crystal & symmetry & case & theory & remark & result \\
\hline
Ti2Nb3Ru5 & - & (100) film, about 13 Å thick ({211} on the underlying cubic axes), with Al for the outermost Ru & r²SCAN & - & work function 4.37 eV \\
Cu2ZnGeS2Te2 & C2 & Br substituting for S, 1 in 8 & r²SCAN & - & lattice parameter along the a axis 12.84 angstrom; b 5.653 angstrom; unit-cell parameter c 5.696 angstrom; average distance from the dopant site to its 4 nearest neighbors 2.647 angstrom; volumetric strain based on volume per atom 2.489 % \\
SnHfGe2O8 & C2/m & O-site N (N_O) (next to 1 Ge, 1 Hf and 1 Sn), 1 out of 24 & MACE-MPA-0+D3(BJ) (machine-learned potential) & - & substitution energy 4.56 eV \\
neptunium antimonide (NpSb2) & Cmce & - & LDA & doubtful: it includes the strain energy of another functional's geometry & E_f -0.01 eV/atom \\